First-principles data

crystal; space group; case; method; remark; result
orthorhombic SnS; Pnma, orthorhombic; +2.4% [001] uniaxial strain, lateral dimensions fixed; optB86b-vdW; -; "E_strained − E_unstrained 1.659 meV atom⁻¹; stress along the uniaxial loading direction (positive for tension) 0.912 GPa"
Nb3Ti3Ge2Si; P-62m; -; PBEsol; -; wavenumber of the lowest-lying optical phonon at the Brillouin zone centre (negative if imaginary) 133.7 cm-1
LiSr2AgO4; P4/mmm; -; r2SCAN+rVV10; -; E_f -2.1 eV atom⁻¹
tetragonal H; I4/mmm, tetragonal; P = 3 GPa; HSE06+D3; doubtful: two programs disagree under rVV10; average volume per atom 7 Å3/atom